| formula | space group | case | functional | net spin moment [μ_B/atom] |
|---|---|---|---|---|
| NpAsS | P4/nmm, tetragonal | - | HSE06 hybrid DFT | 1.3 |
| MnRh2In | P4/mmm | +2% biaxial strain in the (001) plane, other dimensions held | r2SCAN meta-GGA | 1.2 |